Calculated properties

TaCu2 [P6/mmm], (11-20) surface, 8.4 Å film by PBEsol => surface energy 2.5 J/m2
orthorhombic Ba-Rh-In compound BaRhIn2 [Cmcm, orthorhombic], (001) surface, 12.0 Å film by rMS-RPBEl (remark: doubtful: it includes the strain energy of another functional's geometry) => surface energy 0.7 J/m2
YScCu2O4 [P-3m1], (11-20) surface, 6.7 Å film by r2SCAN+rVV10 => surface energy 1.2 J/m2
trigonal V-Mo-Cr compound V2Mo3Cr4 [P-3m1, trigonal], (10-10) surface, 3.6 Å film by r²SCAN => surface energy 3.2 J/m2